Computed values

## HfGeO4 (I41/a), (001) surface
band alignment (HSE06, as a correction to r2SCAN+rVV10) results
HSE06 minimum band offset relative to rutile TiO2: 0.53 eV
HSE06 valence band offset Ev(rutile TiO2) − Ev(material): 0.53 eV
ΔEc vs rutile TiO2 (HSE06, most stable face): 2.33 eV

## Nb3Sc11O24 (#1), (12-1) face
band alignment (HSE06, as a correction to r2SCAN+rVV10) results
remark: a learned potential puts a cut that couldn't be used 0.21 J/m² lower
HSE06 minimum band offset relative to rutile TiO2: -0.58 eV
HSE06 valence band offset Ev(rutile TiO2) − Ev(material): -0.58 eV
ΔEc vs rutile TiO2 (HSE06, most stable face): 1.99 eV

## GaCdSbTe (#160), (11-20) face
band alignment (HSE06, as a correction to r2SCAN+rVV10) results
HSE06 minimum band offset relative to rutile TiO2: -3.25 eV
HSE06 valence band offset Ev(rutile TiO2) − Ev(material): -3.25 eV
ΔEc vs rutile TiO2 (HSE06, most stable face): 0.72 eV

## ZrMgN2 (#141), (001) face
band alignment (HSE06, as a correction to r2SCAN+rVV10) results
HSE06 minimum band offset relative to rutile TiO2: -3.55 eV
HSE06 valence band offset Ev(rutile TiO2) − Ev(material): -3.55 eV
ΔEc vs rutile TiO2 (HSE06, most stable face): 1.70 eV